Calculated properties

tetragonal HLiPd [P4/mmm], neutral vacancy on the lithium sublattice (VLi), 48-atom cell; DFT-r2SCAN; DOS within ~0.4 eV of E_F: 0.126 states/eV per atom
tetragonal AgPd₉Sn₂ [P4/mmm], neutral vacancy on the tin sublattice (VSn), 24-atom cell; optPBE-vdW; DOS within ~0.4 eV of E_F: 0.904 states/eV per atom
monoclinic GeSiZr₃ [C2/m], neutral vacancy on the zirconium sublattice (VZr) (next to 4 Ge and 2 Si), 30-atom cell; DFT-HSE06; DOS within ~0.4 eV of E_F: 0.568 states/eV per atom
cubic Cu₆O₈Sc [Fm3̄m], neutral vacancy on the oxygen sublattice (VO), 30-atom cell; DFT-HSE06; DOS within ~0.4 eV of E_F: 0.296 states/eV per atom